Computed values

[r2SCAN+DMFT at 600 K with a fixed double counting, paramagnetic] NiIr5 (space group #59): DMFT gap in the paramagnetic phase = 0.0 eV, effective mass enhancement from dynamical mean-field theory = 1.10, DMFT Sommerfeld coefficient per mole of formula units = 15.8 mJ/(mol K²), largest instantaneous local magnetic moment along one axis from DMFT = 1.05 μ_B, largest dynamically screened local magnetic moment along a single axis in the paramagnetic phase (DMFT) = 0.10 μ_B
[r2SCAN+rVV10] SnMoN (space group #147): average volume per atom = 19.9 A^3/atom
[DFT (r2SCAN)] ScSi2O6 (space group #15) (remark: the magnetic order is undecided): magnetization M = 0.06 μB per atom
[DFT (r2SCAN)] CdTeO2F2 (space group #13): ΔE_f = -1.73 eV atom⁻¹